DFT (r2SCAN) gives intermetallic Ca2Mg3Cu2 (C2/m) a calculated band gap of 0.00 eV.